According to r²SCAN+rVV10, Br4CuRb in P21/c has a ΔH_f of -0.85 eV per atom. At the DFT (PBE) level, B4Nb4Sn in Immm shows a ΔH_f of -0.55 eV per atom. According to r²SCAN+U, Cs2F4Ni in P4/mmm has a ΔH_f of -2.68 eV per atom. According to DFT (PBE), ErSF in P4/nmm has a ΔH_f of -2.99 eV per atom. At the r²SCAN+rVV10 level, AuBiCs2 in P-3m1 shows a ΔH_f of -0.39 eV per atom. According to r2SCAN meta-GGA, GdIr in Fm-3m has a ΔH_f of -0.43 eV per atom. According to r2SCAN meta-GGA, NaBa3N in Pm-3m has a ΔH_f of -0.25 eV per atom. According to r2SCAN meta-GGA, AsCsS2 in P21/c has a ΔH_f of -0.76 eV per atom. At the DFT (PBEsol) level, U2Ni3Si in P63/mmc shows a ΔH_f of -0.43 eV per atom. Experimentally, BeO4S (I-4) has a formation enthalpy of -281 kcal/mol (298 K). At the DFT (PBE) level, BeO4S in Cc shows a ΔH_f of -1.81 eV per atom. At the HSE06+D3 level, ClIMo2S2 in Imm2 shows a ΔH_f of -0.86 eV per atom. At the r2SCAN meta-GGA level, BaCCdF2O3 in P63/mmc shows a ΔH_f of -2.49 eV per atom. At the r2SCAN meta-GGA level, CrMg3N4 in I-42m shows a ΔH_f of -0.84 eV per atom. At the r²SCAN+U level, Co2F6Rb in Imma shows a ΔH_f of -2.46 eV per atom. According to r²SCAN+U, F6Mn2Na in Cmmm has a ΔH_f of -2.92 eV per atom. According to r²SCAN+U, RaFeO3 in C2/m has a ΔH_f of -2.07 eV per atom. At the r2SCAN meta-GGA level, Hf2N2Te in Fmm2 shows a ΔH_f of -1.55 eV per atom. At the r²SCAN+U level, Ba2Co2O5 in C2/c shows a ΔH_f of -2.05 eV per atom. According to r2SCAN meta-GGA, Ge4Rh4Sc3 in Immm has a ΔH_f of -0.93 eV per atom. According to r2SCAN meta-GGA, GeMnNi2 in Pmma has a ΔH_f of -0.30 eV per atom. According to r2SCAN meta-GGA, ClCs2F3Pd in Amm2 has a ΔH_f of -2.20 eV per atom. At the HSE06 hybrid DFT level, Hg2O4Si in Fddd shows a ΔH_f of -1.41 eV per atom. At the r2SCAN meta-GGA level, LuNa5O4 in C2 shows a ΔH_f of -1.96 eV per atom. At the r²SCAN+rVV10 level, NaVAs in P4/nmm shows a ΔH_f of -0.57 eV per atom. According to r2SCAN meta-GGA, CsLiZnO2 in I-4m2 has a ΔH_f of -1.67 eV per atom. At the DFT (PBE) level, MgO4PbSi in Cc shows a ΔH_f of -2.33 eV per atom. According to r2SCAN meta-GGA, BiO6Rb2Ta in Fm-3m has a ΔH_f of -2.01 eV per atom. At the r2SCAN meta-GGA level, CaLi2Mo2N4 in R-3m shows a ΔH_f of -0.92 eV per atom. According to DFT (PBE), Ta4Ni4OsB2 in Cmmm has a ΔH_f of -0.49 eV per atom. According to r²SCAN+U, WF3 in R32 has a ΔH_f of -2.40 eV per atom. According to DFT (PBE), SrDyRh2 in Fm-3m has a ΔH_f of -0.40 eV per atom. According to r2SCAN meta-GGA, B7Si5U3 in Pm has a ΔH_f of -0.24 eV per atom.